Simulation summary

compound  space group  case  theory  remark  result  expt.
Ti2NbWCo2  I4/mmm  -  HSEsol  doubtful: it includes the strain energy of another functional's geometry  mixing enthalpy with respect to P4/mmm Ti<sub>3</sub>WCo<sub>2</sub> and P4/mmm Nb<sub>3</sub>WCo<sub>2</sub> 107.1 meV per atom  -
WCo<sub>2</sub>Ni  I-4m2  (100) face, 3.5 Å film  r2SCAN  -  magnetic moment 0.97 Bohr magnetons per atom  -
Nb<sub>2</sub>WTiC<sub>4</sub>  R3m  (11-20) face, 4.6 Å film  HSE06  -  electron work function 4.12 eV  -
BaPt<sub>2</sub>As<sub>2</sub>  I4/mmm  -  vdW-DF3-opt2  doubtful: it includes the strain energy of another functional's geometry  ΔE<sub>f</sub> -0.76 eV/atom  -
CaIrO<sub>4</sub>  C2/c  -  HSE06  -  largest atomic spin magnetic moment 0.448 μ_B  -
U<sub>2</sub>Ru<sub>2</sub>Sn  P4/mbm  (100) face, 11.2 Å film  PBEsol  -  density of states N(E) averaged over approximately E<sub>F</sub> ± 0.2 eV 2.164 states/eV per atom  -
EuRhSi<sub>3</sub>  I4mm  -  PBEsol  -  unit-cell edge length a 4.163 angstrom; c-axis length 9.817 angstrom  -
Rh<sub>3</sub>Ga<sub>4</sub>  R-3m  -  OFR2  -  density of states N(E) averaged over approximately E<sub>F</sub> ± 0.4 eV 0.438 states/eV per atom  -
BaAg3Sb2  P-1  neutral N interstitial, 24-atom cell  r2SCAN  -  maximum host-atom displacement Δr<sub>max</sub> 0.738 angstrom  -
Ir<sub>3</sub>B<sub>2</sub>  Fdd2  V<sub>Ir</sub><sup>0</sup> defect (site 2 of 2), 30-atom cell  r²SCAN+SOC  -  density of states N(E) averaged over approximately E<sub>F</sub> ± 0.4 eV 0.526 states/eV per atom  -
InGa<sub>2</sub>Al<sub>3</sub>As<sub>6</sub>  R3  Ge<sub>As</sub> defect (site 3 of 4), 1 in 24  r2SCAN  -  calculated maximum gap around the Fermi energy 1.164 eV; calculated ε(lowest unoccupied) − ε(highest occupied) 0.000 eV  -
Ag<sub>2</sub>AuGaF<sub>6</sub>  C2/m  (010) face, 8.5 Å film  r2SCAN  -  ionization potential 6.75 eV  -
Y<sub>2</sub>NiZn  P4/mmm  (110) face, 4.8 Å film  r2SCAN  -  γ<sub>surf</sub> 1.11 J/m2  -
Nb<sub>2</sub>Se<sub>9</sub>  C2/c  -  M08-HX  -  calculated maximum gap around the Fermi energy 3.763 eV; calculated ε(lowest unoccupied) − ε(highest occupied) 3.763 eV  -
Rb2In2As2O  C2/m  -  PBEsol  -  softest optical mode frequency at q = 0 (negative if unstable) 57.77 cm⁻¹  -
Pd<sub>2</sub>Ni<sub>3</sub>GeSi<sub>3</sub>  Amm2  (010) face, 5.4 Å film  HSEsol  -  calculated electronic band gap 0.00 eV  -
MgPb2Sn2S5  R3m  -  PBEsol  -  calculated electronic band gap 0.00 eV  -
ZrGeO<sub>4</sub>  P2<sub>1</sub>/c  (010) face, 7.0 Å film  r2SCAN  -  E<sub>vac</sub> − E<sub>CBM</sub> 4.38 eV  -
wurtzite-stannite Cu<sub>2</sub>ZnSiSe<sub>4</sub>  -  -  evGW0@r²SCAN  -  calculated maximum gap around the Fermi energy 1.244 eV; calculated ε(lowest unoccupied) − ε(highest occupied) 1.244 eV  band gap 2.2 eV (wurtz-stannite, indirect, E parallel to c, extrapolated to 0 K)
Na<sub>2</sub>Li<sub>2</sub>Ta<sub>3</sub>NbTe<sub>8</sub>  Cm  -  PET-MAD-S 1.6 (machine-learned potential)  -  ΔE<sub>f</sub> -0.70 eV/atom  -
ScPdGa  Pnma  (001) surface, 7.5 Å film  SOGGA  -  density of states N(E) averaged over approximately E<sub>F</sub> ± 0.2 eV 0.798 states/eV per atom  -
Sr<sub>2</sub>ZrGeO<sub>6</sub>  Fm-3m  Sb<sub>Ge</sub> defect, 1 in 4  r2SCAN  doubtful  energy of substitution 3.90 eV  -
IrRh<sub>2</sub>  I4<sub>1</sub>/amd  (001) face, 22.8 Å film  r2SCAN  -  γ<sub>surf</sub> 3.01 J/m2  -
CaMg<sub>5</sub>As<sub>4</sub>  P-3m1  (11-20) face, 6.4 Å film  r2SCAN  -  E<sub>vac</sub> − E<sub>CBM</sub> 3.60 eV  -
Cr2Pd9Zn  P4/mmm  Mo substituting for Cr, 1 in 8  PBEsol  not the ground state  unit-cell edge length a 3.841 angstrom; c-axis length 11.55 angstrom; mean dopant–neighbour distance over the 12 closest atoms 2.702 angstrom; change in average atomic volume 0.409 %  -
VTaCSe<sub>2</sub>  P3m1  2D sheet, 2 layers  MS-PBEl  -  density of states N(E) averaged over approximately E<sub>F</sub> ± 0.2 eV 0.214 states/eV per atom  -
Ti8Al3  C2/m  neutral Ti vacancy (site 1 of 4), 33-atom cell, Al-rich  PBEsol  -  formation energy 1.83 eV  -
D019 Mg<sub>3</sub>Y  -  H<sub>i</sub><sup>0</sup> defect, 24-atom cell  r2SCAN  -  maximum host-atom displacement Δr<sub>max</sub> 0.107 angstrom  -
Al3GaN2PSb  Amm2  -  HSE06  doubtful: it includes the strain energy of another functional's geometry  mixing enthalpy with respect to Amm2 Ga<sub>4</sub>N<sub>2</sub>PSb and Amm2 Al<sub>4</sub>N<sub>2</sub>PSb -1.663 meV per atom  -
PdGa<sub>5</sub>  I4/mcm  N<sub>i</sub><sup>0</sup> defect, 24-atom cell, Pd-rich  PBEsol  doubtful  formation energy 0.64 eV  -
Hf<sub>2</sub>PtGa<sub>2</sub>  C2/m  -  optB88-vdW  -  density of states N(E) averaged over approximately E<sub>F</sub> ± 0.4 eV 0.601 states/eV per atom  -
HgZnSeTe  R3m  neutral Zn-on-Hg antisite (next to 3 Se and 1 Te), 32-atom cell, from the pure elements  r²SCAN-L  doubtful: it includes the strain energy of another functional's geometry  formation energy -1.07 eV  -